Gd2HgO4 (gadolinium mercury oxide) in C2/m | PBEsol, on the structure from r²SCAN+U, of the electrons alone, at long wavelengths | refractive index in PBEsol 2.248 | birefringence in PBEsol 0.157